| compound | space group | theory | result |
|---|---|---|---|
| KFeSe2 | C2/m | r²SCAN | effective hole mass mh* along the direction of largest mass 11.273 mₑ; separation ΔE between the top valence band and the next lower band at the hole band edge 0.43 eV |
| hexagonal RbAgTe | P6_3/mmc | r2SCAN+rVV10 | effective hole mass mh* along the direction of largest mass 3.74 mₑ; separation ΔE between the top valence band and the next lower band at the hole band edge 0.00 eV; minimum energy separation to the next conduction band for states near the CBM 0.50 eV; closest approach in energy of the top valence band to the next lower band around the VBM 0.00 eV |
| orthorhombic Ac3GaO6 | Cmc2_1 | r²SCAN | effective hole mass mh* along the direction of largest mass 16.55 mₑ; separation ΔE between the top valence band and the next lower band at the hole band edge 0.09 eV; minimum energy separation to the next conduction band for states near the CBM 1.35 eV; closest approach in energy of the top valence band to the next lower band around the VBM 0.01 eV; energy separation between the CBM and the opposite-spin conduction band edge 0.00 eV; abs(Ev↑ − Ev↓) 0.00 eV |
| monoclinic CsAg3S2 | C2/m | r2SCAN+rVV10 | effective hole mass mh* along the direction of largest mass 7.89 mₑ; separation ΔE between the top valence band and the next lower band at the hole band edge 0.23 eV; minimum energy separation to the next conduction band for states near the CBM 1.16 eV; closest approach in energy of the top valence band to the next lower band around the VBM 0.00 eV |
| monoclinic AgP2 | P2_1/c | r²SCAN | effective hole mass mh* along the direction of largest mass 1.57 mₑ; separation ΔE between the top valence band and the next lower band at the hole band edge 1.23 eV; minimum energy separation to the next conduction band for states near the CBM 0.27 eV; closest approach in energy of the top valence band to the next lower band around the VBM 0.97 eV; energy separation between the CBM and the opposite-spin conduction band edge 0.00 eV; abs(Ev↑ − Ev↓) 0.00 eV |
| half-Heusler YAuSn | - | r²SCAN | effective hole mass mh* along the direction of largest mass 0.35 mₑ; valence-band DOS effective mass 1.22 mₑ; separation ΔE between the top valence band and the next lower band at the hole band edge 0.00 eV; closest approach in energy of the top valence band to the next lower band around the VBM 0.00 eV; electron Fermi surface complexity factor 6.7 |
| Cd8Te7Cl2 | Cm | r2SCAN+rVV10 | effective hole mass mh* along the direction of largest mass 5.64 mₑ; separation ΔE between the top valence band and the next lower band at the hole band edge 0.06 eV; minimum energy separation to the next conduction band for states near the CBM 0.89 eV; closest approach in energy of the top valence band to the next lower band around the VBM 0.05 eV; energy separation between the CBM and the opposite-spin conduction band edge 0.00 eV; abs(Ev↑ − Ev↓) 0.00 eV |
| petedunnite (CaZnSi2O6) | C2/c | r²SCAN | effective hole mass mh* along the direction of largest mass 6.90 mₑ; separation ΔE between the top valence band and the next lower band at the hole band edge 0.16 eV; minimum energy separation to the next conduction band for states near the CBM 2.21 eV; closest approach in energy of the top valence band to the next lower band around the VBM 0.00 eV; energy separation between the CBM and the opposite-spin conduction band edge 0.00 eV; abs(Ev↑ − Ev↓) 0.00 eV |